DFT results

amorphous In-Ga-Zn oxide (In:Ga:Zn = 3:1:2), O atom (neighbours Ga at 1.86 Å (which has 4 O), In at 2.09 Å (5 O), In at 2.13 Å (5 O)), defect-free, quenched sample 5, 1 eV broadening, energy scale calibrated to ZnO's measured peak; r²SCAN with half a core hole (remark: not checked against measurements; a learned potential made the glass); X-ray absorption cross-section σ at O K-edge peak 1 of 3 1.15 Mb; absolute height of the 2nd of 3 peaks in the oxygen K-edge absorption spectrum 0.94 Mb; O K-edge absorption cross section at the 3rd of 3 peaks 0.78 Mb
amorphous InGaZnO4 quenched at 3 K/ps, O atom (neighbours Zn at 1.99 Å (which has 4 O), In at 2.04 Å (4 O), In at 2.10 Å (5 O); 2.31 Å from the defect) at an O vacancy (charge +2; the missing O was bonded to 2 In, 1 Ga and 1 Zn; nearest metals In at 2.3 Å, Zn at 2.4 Å, In at 2.4 Å, Ga at 2.7 Å and Zn at 3.2 Å), 1 eV broadening, energy scale calibrated to ZnO's measured peak; LAK with a full core hole on r²SCAN geometries (remark: not checked against measurements; a learned potential made the glass); X-ray absorption cross-section σ at O K-edge peak 1 of 5 0.30 Mb; absolute height of the 2nd of 5 peaks in the oxygen K-edge absorption spectrum 1.02 Mb; O K-edge absorption cross section at the 3rd of 5 peaks 0.79 Mb; O K-edge absorption cross section at the 4th of 5 peaks 0.40 Mb; O K-edge absorption cross section at the 5th of 5 peaks 0.37 Mb
amorphous Ga2O3, O atom (neighbours Ga at 1.86 Å (which has 4 O), Ga at 1.90 Å (5 O), Ga at 2.02 Å (6 O)), defect-free, quenched sample 8, 1 eV broadening, energy scale calibrated to ZnO's measured peak; LAK with a full core hole on r²SCAN geometries (remark: not checked against measurements; a learned potential made the glass); X-ray absorption cross-section σ at O K-edge peak 1 of 3 1.17 Mb; absolute height of the 2nd of 3 peaks in the oxygen K-edge absorption spectrum 1.13 Mb; O K-edge absorption cross section at the 3rd of 3 peaks 0.34 Mb
amorphous indium gallium oxide with an atomic In:Ga ratio of 1:2, O atom (neighbours Ga at 1.83 Å (which has 4 O), In at 2.07 Å (4 O), In at 2.13 Å (6 O)), defect-free, quenched sample 1, 1 eV broadening, energy scale calibrated to ZnO's measured peak; r²SCAN with half a core hole (remark: not checked against measurements; a learned potential made the glass); X-ray absorption cross-section σ at O K-edge peak 1 of 3 1.21 Mb; absolute height of the 2nd of 3 peaks in the oxygen K-edge absorption spectrum 1.04 Mb; O K-edge absorption cross section at the 3rd of 3 peaks 0.80 Mb
amorphous In-Ga oxide (In:Ga = 3:1), O atom (neighbours In at 2.13 Å (which has 6 O), In at 2.14 Å (6 O), In at 2.14 Å (6 O), In at 2.30 Å (6 O)), defect-free, quenched sample 5, 1 eV broadening, energy scale calibrated to ZnO's measured peak; r²SCAN with half a core hole (remark: not checked against measurements; a learned potential made the glass); X-ray absorption cross-section σ at O K-edge peak 1 of 3 1.20 Mb; absolute height of the 2nd of 3 peaks in the oxygen K-edge absorption spectrum 0.98 Mb; O K-edge absorption cross section at the 3rd of 3 peaks 0.92 Mb
a-InGaZnO (In:Ga:Zn = 3:2:1), O atom (neighbours Ga at 1.86 Å (which has 5 O), In at 2.10 Å (6 O), In at 2.12 Å (6 O)), defect-free, quenched sample 7, 1 eV broadening, energy scale calibrated to ZnO's measured peak; r²SCAN with a full core hole (remark: not checked against measurements; a learned potential made the glass); X-ray absorption cross-section σ at O K-edge peak 1 of 3 0.88 Mb; absolute height of the 2nd of 3 peaks in the oxygen K-edge absorption spectrum 0.93 Mb; O K-edge absorption cross section at the 3rd of 3 peaks 0.70 Mb
amorphous gallium zinc oxide with an atomic Ga:Zn ratio of 5:1, O atom (neighbours Ga at 1.89 Å (which has 4 O), Ga at 1.92 Å (4 O), Ga at 1.97 Å (6 O), Zn at 2.07 Å (6 O)), defect-free, quenched sample 3, 1 eV broadening, energy scale calibrated to ZnO's measured peak; r²SCAN with half a core hole (remark: not checked against measurements; a learned potential made the glass); X-ray absorption cross-section σ at O K-edge peak 1 of 3 1.35 Mb; absolute height of the 2nd of 3 peaks in the oxygen K-edge absorption spectrum 1.16 Mb; O K-edge absorption cross section at the 3rd of 3 peaks 0.73 Mb
amorphous In-Ga-Zn oxide (In:Ga:Zn = 1:4:1), O atom (neighbours In at 2.08 Å (which has 5 O), In at 2.12 Å (5 O), In at 2.12 Å (6 O); 2.32 Å from the defect) at an O vacancy (charge +2; the missing O was bonded to 3 In and 1 Ga; nearest metals In at 2.4 Å, In at 2.5 Å, In at 2.5 Å, Ga at 2.5 Å and Ga at 3.2 Å), 1 eV broadening, energy scale calibrated to ZnO's measured peak; r²SCAN with a full core hole (remark: not checked against measurements; a learned potential made the glass; includes a lasting rearrangement of the glass); X-ray absorption cross-section σ at O K-edge peak 1 of 2 1.41 Mb; absolute height of the 2nd of 2 peaks in the oxygen K-edge absorption spectrum 0.72 Mb
a-InGaZnO (In:Ga:Zn = 2:3:1), O atom (neighbours Ga at 1.98 Å (which has 5 O), Zn at 2.04 Å (4 O), In at 2.11 Å (5 O), Ga at 2.21 Å (5 O)), defect-free, quenched sample 7, rearranged to a lower form, 1 eV broadening, energy scale calibrated to ZnO's measured peak; r²SCAN with half a core hole (remark: not checked against measurements; a learned potential made the glass); X-ray absorption cross-section σ at O K-edge peak 1 of 3 1.13 Mb; absolute height of the 2nd of 3 peaks in the oxygen K-edge absorption spectrum 0.93 Mb; O K-edge absorption cross section at the 3rd of 3 peaks 1.20 Mb
amorphous In-Ga oxide (In:Ga = 1:5), O atom (of a hydroxyl; neighbours Ga at 1.89 Å (which has 4 O), Ga at 2.03 Å (6 O); H at 0.974 Å; 0.97 Å from the defect) at interstitial H (charge +1; as a hydroxyl; nearest metals Ga at 2.3 Å, Ga at 2.5 Å, Ga at 2.5 Å, Ga at 2.7 Å and Ga at 3.2 Å), 1 eV broadening, energy scale calibrated to ZnO's measured peak; r²SCAN with half a core hole (remark: not checked against measurements; a learned potential made the glass); X-ray absorption cross-section σ at O K-edge peak 1 of 3 1.19 Mb; absolute height of the 2nd of 3 peaks in the oxygen K-edge absorption spectrum 1.28 Mb; O K-edge absorption cross section at the 3rd of 3 peaks 0.81 Mb
amorphous In-Zn oxide (In:Zn = 5:1), O atom (neighbours In at 2.11 Å (which has 5 O), In at 2.12 Å (6 O), In at 2.13 Å (4 O); 2.41 Å from the defect) at an O vacancy (charge +2; the missing O was bonded to 4 In; nearest metals In at 2.4 Å, In at 2.4 Å, In at 2.6 Å, In at 2.7 Å and In at 3.6 Å), 1 eV broadening, energy scale calibrated to ZnO's measured peak; LAK with a full core hole on r²SCAN geometries (remark: not checked against measurements; a learned potential made the glass); X-ray absorption cross-section σ at O K-edge peak 1 of 3 0.80 Mb; absolute height of the 2nd of 3 peaks in the oxygen K-edge absorption spectrum 0.46 Mb; O K-edge absorption cross section at the 3rd of 3 peaks 0.41 Mb
amorphous In-Ga-Zn oxide (In:Ga:Zn = 2:1:3), O atom (neighbours Zn at 1.94 Å (which has 5 O), Zn at 2.01 Å (4 O), In at 2.21 Å (6 O), In at 2.21 Å (5 O); 3.73 Å from the defect) at an O vacancy (charge 0; the missing O was bonded to 1 Ga and 3 Zn; nearest metals Ga at 1.6 Å, Zn at 1.7 Å, Zn at 1.9 Å, Zn at 2.4 Å and Zn at 3.4 Å), 1 eV broadening, energy scale calibrated to ZnO's measured peak; r²SCAN with half a core hole (remark: not checked against measurements; a learned potential made the glass); X-ray absorption cross-section σ at O K-edge peak 1 of 3 0.92 Mb; absolute height of the 2nd of 3 peaks in the oxygen K-edge absorption spectrum 1.23 Mb; O K-edge absorption cross section at the 3rd of 3 peaks 0.45 Mb
amorphous indium gallium oxide with an atomic In:Ga ratio of 2:1, O atom (of a hydroxyl; neighbours Ga at 1.89 Å (which has 4 O), In at 2.33 Å (6 O), In at 2.35 Å (6 O); H at 1.003 Å; 1.0 Å from the defect) at interstitial H (charge +1; as a hydroxyl; nearest metals Ga at 2.3 Å, In at 2.4 Å, Ga at 2.6 Å, In at 3.0 Å and In at 3.4 Å), 1 eV broadening, energy scale calibrated to ZnO's measured peak; LAK with a full core hole on r²SCAN geometries (remark: not checked against measurements; a learned potential made the glass); X-ray absorption cross-section σ at O K-edge peak 1 of 4 1.04 Mb; absolute height of the 2nd of 4 peaks in the oxygen K-edge absorption spectrum 1.13 Mb; O K-edge absorption cross section at the 3rd of 4 peaks 0.89 Mb; O K-edge absorption cross section at the 4th of 4 peaks 0.46 Mb
amorphous Ga-Zn oxide (Ga:Zn = 1:2), O atom (neighbours Ga at 1.86 Å (which has 4 O), Ga at 1.87 Å (4 O), Zn at 1.96 Å (4 O)), defect-free, quenched sample 5, 1 eV broadening, energy scale calibrated to ZnO's measured peak; LAK with a full core hole on r²SCAN geometries (remark: not checked against measurements; a learned potential made the glass); X-ray absorption cross-section σ at O K-edge peak 1 of 2 1.01 Mb; absolute height of the 2nd of 2 peaks in the oxygen K-edge absorption spectrum 1.07 Mb
amorphous indium zinc oxide with an atomic In:Zn ratio of 1:2, O atom (neighbours Zn at 2.04 Å (which has 4 O), Zn at 2.09 Å (4 O), In at 2.11 Å (5 O), In at 2.15 Å (6 O)), defect-free, quenched sample 3, 1 eV broadening, energy scale calibrated to ZnO's measured peak; r²SCAN with a full core hole (remark: not checked against measurements; a learned potential made the glass); X-ray absorption cross-section σ at O K-edge peak 1 of 3 1.26 Mb; absolute height of the 2nd of 3 peaks in the oxygen K-edge absorption spectrum 0.64 Mb; O K-edge absorption cross section at the 3rd of 3 peaks 0.46 Mb
a-InGaZnO (In:Ga:Zn = 1:3:6), O atom (neighbours Ga at 1.87 Å (which has 4 O), Zn at 1.99 Å (4 O), Zn at 2.02 Å (4 O), Zn at 2.26 Å (3 O); 3.45 Å from the defect) at an O vacancy (charge 0; the missing O was bonded to 4 Zn; nearest metals Zn at 1.6 Å, Zn at 1.8 Å, Zn at 1.8 Å, Zn at 2.9 Å and Zn at 3.1 Å), 1 eV broadening, energy scale calibrated to ZnO's measured peak; r²SCAN with a full core hole (remark: not checked against measurements; a learned potential made the glass); O K-edge XANES peak cross-section (only peak) 1.21 Mb